BEEF-vdW gives the (10-10) facet of Sn3Ni2IrLa3 (space group P-62m, #189) (thickness t = 19.2 Å) (remark: doubtful: it includes the strain energy of another functional's geometry) a surface energy γ of 1.09 J/m².

HSE06 gives CoPS (space group Pmn21, #31) a theoretical minimum direct band gap of 1.899 eV.

r2SCAN predicts that Al4P2AsSb (space group P3m1) has a ΔEf of -0.53 eV/atom.

LDA gives S_O in Al2ZnO4 spinel (1 in every 16 substituted) (remark: doubtful: it includes the strain energy of another functional's geometry) a substitutional energy of 4.95 eV.